| Formula | Symmetry | Case | Method | Remark | Result |
|---|---|---|---|---|---|
| GeSi7 | I-42m | neutral Si vacancy (site 2 of 3), 32-atom cell | GFN1-xTB (tight binding) | - | calculated ε(lowest unoccupied) − ε(highest occupied) 0.000 eV |
| Li2Al2SeS3 | C2 | - | HSE06 | - | mass per unit volume 2.456 g/cm³; average nearest-neighbor distance 2.318 Å; cell parameter a 11.72 Å; b-axis length 5.608 Å; lattice constant c 5.669 Å; β (conventional cell) 118.1 deg |
| Nb3Ir | Pm-3n | Ga substituting for Ir, 6.25% Ga | r2SCAN | - | cell parameter a 5.148 Å; average nearest-neighbor distance at the 12-coordinate dopant site 2.876 Å; change in average atomic volume -0.051 % |
| Mg3RhCu2 | P-3m1 | (10-10) surface, 7.6 Å film | HSE06 | - | calculated energy band gap 0.00 eV |
| ZnAlGaSiAs4 | I-4 | - | rVV10 | - | bulk modulus B<sub>0</sub> 63 GPa |
| Ag1 Ba1 Mg1 | P4/nmm | (1 0 0) slab, 7.0 Å slab | HSE12s | doubtful: it includes the strain energy of another functional's geometry | surface energy γ 0.50 J m⁻² |
| Al3 Fe1 La3 Si2 | P31m | As substitutional on Si, 1/6 substitution | PBEsol+DMFT | - | largest persistent d-electron local moment in the paramagnet 0.808 μB; maximum short-time (τ = 0) d-shell moment 1.963 μB |
| Ag2 Hg1 Se2 Sn1 Te2 | C2 | Cu substitutional on Ag, 1/8 substitution | r2SCAN | - | energy of substitution -0.05 eV |
| Ba1 Cl1 H5 O3 | P4/nmm | Y substitutional on Ba, 1/4 substitution | SCAN0 | doubtful: the moment doesn't fit the electron count, so bands are partly filled on this k-mesh | calculated largest gap near E<sub>F</sub> 6.060 eV; calculated ε(lowest unoccupied) − ε(highest occupied) 0.000 eV; total spin moment m<sub>s</sub> of the cell 0.750 μB; maximum atom-resolved spin moment 0.488 μB |
| Co1 Fe1 Pd2 | I4/mmm | (1 0 0) slab, 7.5 Å slab | PBEsol | - | average nearest-neighbor distance 2.513 Å; slab thickness between the outermost nuclei 5.650 Å; smallest interatomic separation 2.451 Å |
| TaNiAl2 | P4/mmm | - | LDA | doubtful: it includes the strain energy of another functional's geometry | formation energy from the elements -0.48 eV atom⁻¹ |
| Ba1 Ca1 O2 | Pnma | (0 1 0) slab, 3.7 Å slab | HSE06 | - | surface energy γ 0.51 J m⁻² |
| As3 Ga7 P2 Sb2 | P1 | Cd substitutional on Ga (site 7 of 7), 1/14 substitution | HSE06 | - | calculated ε(lowest unoccupied) − ε(highest occupied) 0.000 eV |
| delafossite copper indium oxide | R-3m | S substitutional on O, dopant: S, 3.12% | r2SCAN+D3(BJ) | - | calculated largest gap near E<sub>F</sub> 0.714 eV; calculated ε(lowest unoccupied) − ε(highest occupied) 0.714 eV |
| Fe4 Ge2 Sc3 Si2 | Immm | - | PET-OMat-S (machine-learned potential) | not the ground state | formation energy from the elements -0.61 eV atom⁻¹ |
| Mg3Sc4Cu | P4/mmm | - | r2SCAN+D3(BJ) | - | electronic DOS in a window of about ±0.4 eV centered on the Fermi energy 0.885 states/eV per atom |